With HSE06 on r²SCAN geometries, we obtain for an O atom (bonded to 2 In and 1 Ga; 3.45 Å from the defect) at an O vacancy holding one H (charge -1; as H on metal; the missing O was bonded to 2 In and 1 Zn; nearest metals In at 1.9 Å, Zn at 2.2 Å, In at 2.2 Å, Ga at 3.3 Å and Ga at 3.6 Å) in amorphous InGaZnO4 (remark: such values missed their lab check; a learned potential made the glass; it may ionize in a larger cell; metals trap two of the electrons, and in HSE06 such forms are almost never as stable as charge +1; includes a lasting rearrangement of the glass) a quadrupole coupling C_Q of ¹⁷O of 5.57 MHz.